Simulation summary

- orthorhombic BaOSZn (Cmcm, No. 63), strontium dopant on a barium site, substitution level 1/8: r2SCAN+D3(BJ)+SOC (remark: doubtful: it includes the strain energy of another functional's geometry) ΔE_sub 0.15 eV
- orthorhombic GeSi5W3 (Fmm2, No. 42), molybdenum dopant on a tungsten site (next to 1 Ge and 9 Si), substitution level 1/9: PET-OMat-S (machine-learned potential) ΔE_sub -0.49 eV